We ran RPBE on adsorbed N2H4 on bare Cu(100) (molecularly adsorbed at 0.99 per nm²) and found that its minimum N-Cu distance between adsorbate N and surface Cu is 2.23 Å.